First-principles data

Compound; Space group; Functional; Remark; Result; measured
Mg2Cd3SeTe4; #160; vdW-DF2; -; hole effective mass m_h* harmonically averaged over directions 0.246 m_e; -
AgGaGeSeS3; #1; LDA; doubtful; hole effective mass m_h* harmonically averaged over directions 1.591 m_e; -
CsZnP; #187; PBEsol; -; "hole effective mass m_h* harmonically averaged over directions 0.241 m_e; polycrystalline shear modulus in the Voigt-Reuss-Hill approximation 25.14 GPa; isotropic Young's modulus in the Voigt–Reuss–Hill (VRH) scheme 61.95 GPa; C11 99.62 GPa; C12 30.37 GPa"; -
Pb3STeSe; #63; TASK; -; hole effective mass m_h* harmonically averaged over directions 0.176 m_e; -
Fr2YInI6; #225; r2SCAN+D3(BJ)-ATM; -; hole effective mass m_h* harmonically averaged over directions 0.469 m_e; -
Li2Sn2BrCl5; #1; LDA; doubtful; hole effective mass m_h* harmonically averaged over directions 1.829 m_e; -
Sb2Te3; #11; HSE06; doubtful; hole effective mass m_h* harmonically averaged over directions 0.519 m_e; Sb2Te3 (trigonal, R-3m): hole mass = 0.34 m_e (density-of-states)
Rb2Pt; #225; LDA; -; "hole effective mass m_h* harmonically averaged over directions 4.220 m_e; polycrystalline shear modulus in the Voigt-Reuss-Hill approximation 7.39 GPa; isotropic Young's modulus in the Voigt–Reuss–Hill (VRH) scheme 19.67 GPa; C11 32.30 GPa; C12 12.88 GPa"; -